Calculated properties

1. fluorine diffusion along the coincidence-site-lattice interface between iridium (111) and titanium-terminated TiN(111), matched at 16:13 surface cells, rotated by 13.9°, TiN strained by 0.8% and 0.8%: RPBE (remark: the same calculation in r2SCAN missed its lab check; an idealized interface; metastable, as the host can rebuild around the defect) migration barrier of the pair of substitutional F and a vacancy on Ir sites (along [-101]) 2.70 eV, migration barrier of the pair of substitutional F and a vacancy on Ir sites (along [1-21]) 2.70 eV